When L12 PtCo3 is calculated with WC, the net spin moment is 1.4 Bohr magnetons per atom. We ran N12 on Heusler Co2MnGa (-2% biaxial strain in the (111) plane) and found that its net spin moment is 1.0 Bohr magnetons per atom. Measurements on unstrained Co2MnGa (L21, Fm-3m) find a saturation moment per atom of 1.01 μB (spontaneous magnetisation at 4.2 or 5 K). We ran hybrid DFT (HSE06) on CoFePt2 (I-4m2) (remark: not the ground state) and found that its net spin moment is 0.3 Bohr magnetons per atom. When CsCoO2 (P4/nmm) is calculated with r²SCAN+rVV10 (remark: not the ground state; doubtful: it relaxed to a cell whose proportions differ from the given one's by over 8%), the net spin moment is 1.0 Bohr magnetons per atom. When perovskite GdScO3 (+3% uniaxial strain along [100]) is calculated with PBEsol+SOC, the net spin moment is 1.4 Bohr magnetons per atom. We ran DFT (r2SCAN) on LaCuSi (P-6m2) (on the lattice of LaZnSi) and found that its net spin moment is 0.1 Bohr magnetons per atom. We ran DFT-PBEsol on MnCo2 (Fd-3m) and found that its net spin moment is 2.2 Bohr magnetons per atom. We ran PBEsol+SOC on Y2ZnFe3 (R-3m) and found that its net spin moment is 0.7 Bohr magnetons per atom. When Mn2CoAl (F-43m) (-1.5% biaxial strain in the (110) plane) is calculated with DFT (r2SCAN) (remark: doubtful: the run may have ended in a false, metastable or unconverged electronic or spin state), the net spin moment is 2.0 Bohr magnetons per atom. Measurements on unstrained Mn2CoAl (inverse Heusler, F-43m) find a saturation moment per atom of 0.5 μB. When rhombohedral LaFeO3 (R-3c) (-3% uniaxial strain along [0001], other dimensions held) is calculated with HSE12, the net spin moment is 1.0 Bohr magnetons per atom. As measured, unstrained LaFeO3 (orthorhombic perovskite, Pnma) has a saturation moment per atom of 0.0088 μB (single crystal, in a saturating field, weak ferromagnetic moment of canted antiferromagnet). When Mn2CdHgS3Se (Pm) (on the lattice of Zn2CdHgS3Se) is calculated with DFT (r2SCAN), the net spin moment is 1.2 Bohr magnetons per atom. We ran WC on MnZn3Te4 (P-42m) (+1.6% biaxial strain in the (110) plane) and found that its net spin moment is 0.0 Bohr magnetons per atom.